formula, symmetry, case, method, result
Ru2CoNiSi8, "P2/m, No. 10", at 6 GPa, DFT (PBE), a-axis length 6.518 Å; cell parameter along the b axis 3.786 Å; c-axis length 6.966 Å; density 5.529 g/cm^3; mean nearest-neighbour distance 2.310 Å; shortest bond length from Si to its first coordination sphere 2.263 Å
CsRbAgSbCl6, "F-43m, No. 216", -, DFT-LDA, hole effective mass (harmonic mean over directions) 0.386 mₑ
Ga4SbAs3, "P3m1, No. 156", -, DFT (PBEsol), density 5.377 g/cm^3; mean nearest-neighbour distance 2.478 Å; a-axis length 4.073 Å; c-axis length 13.44 Å; mean distance between the antimony site and the 4 closest atoms 2.586 Å
MgZnSeTe, "Pmm2, No. 25", +1% biaxial strain in the (001) plane, hybrid DFT (HSE06), theoretical E_g^dir 2.237 eV